## trigonal GaZnCsF6 [No. 149], on the lattice of CsZnAlF6
HSE06 results
computed energy band gap: 7.47 eV

## BaSrLaTaO6 [Cm]
r²SCAN+D3(BJ) results
computed energy band gap: 4.25 eV

## rhombohedral ordered Ga0.5Al0.5Sb [No. 160]
PBEsol results
remark: doubtful: the gap is so narrow that the bands may be crossed or inverted
computed energy band gap: 0.02 eV

## wolframite-type TaScO4 [No. 13]
HSE06 results
computed energy band gap: 5.75 eV